Calculations on Sc2Hf2CoIrCu2 [P-4m2] with DFT (PBEsol) yield a formation energy from the elements of -0.46 eV atom⁻¹.
Calculations on ordered Mg2Zr0.5Ti0.5O4 [P-1] with DFT (r2SCAN) yield a formation energy from the elements of -3.17 eV atom⁻¹.
With vdW-DF-cx, we obtain for Zn6S5Se [P31m] (remark: doubtful: it includes the strain energy of another functional's geometry) a formation energy from the elements of -0.93 eV atom⁻¹.
With DFT (PBEsol), we obtain for V2Si [I4/mmm] a formation energy from the elements of -0.49 eV atom⁻¹.
Calculations on CoPtPdSi3 [P4mm] with DFT (PBEsol) yield a formation energy from the elements of -0.35 eV atom⁻¹.
With optPBE-vdW, we obtain for Mg4Pd3Cu intermetallic [Cmmm] (remark: doubtful: it includes the strain energy of another functional's geometry) a formation energy from the elements of -0.59 eV atom⁻¹.
With mBEEF, we obtain for YBaSe2Cl [P4/mmm] a formation energy from the elements of -2.24 eV atom⁻¹.
Calculations on AgInS2 [R-3m] with rMS-RPBEl (remark: doubtful: it includes the strain energy of another functional's geometry) yield a formation energy from the elements of -0.24 eV atom⁻¹.